First-principles data

Task: estimate the r2SCAN meta-GGA result for Be3Ta2 in P-3m1, #164.
Answer: bulk modulus 174 GPa

Task: estimate the r2SCAN meta-GGA result for LaPdCd in P-62m.
Answer: bulk modulus 76 GPa

Q: What does r2SCAN+rVV10 give for ThBaN2 in R-3m, #166?
A: The bulk modulus is 120 GPa.

Task: estimate the DFT (PBEsol) result for Hf3NaN4 in P63/mmc, #194.
Answer: bulk modulus 163 GPa